Formula & Symmetry & Method & Computed least direct gap [eV] & Computed band gap with spin-orbit coupling [eV] \\
\hline
Ag2CdSiTe4 & I-42m & r2SCAN+rVV10 & 0.66 & 0.47 \\